DFT results

Calculations on Pt2MnAl [I4/mmm, #139] with r2SCAN (remark: the magnetic order is undecided) yield a magnetic moment per atom of 0.0 μ_B/atom.